Computed values

Q: What does harmonic transition-state theory on r2SCAN+rVV10//rev-vdW-DF2 give for the reaction Ru(C6H6)* + O* → Ru(cyclo[CCHCHCHCHCH])* + OH* on Ru(0001) (remark: the same calculation in rev-vdW-DF2 missed its lab check on barriers)?
A: The 200 °C forward rate constant per site at unit coverages, log10(k/s⁻¹) is -6.2, the 300 °C forward rate constant per site at unit coverages, log10(k/s⁻¹) is -3.0, the 400 °C forward rate constant per site at unit coverages, log10(k/s⁻¹) is -0.7 and the log10 of the reverse rate constant in s⁻¹ at 300 °C, per site at unit coverages is 1.4.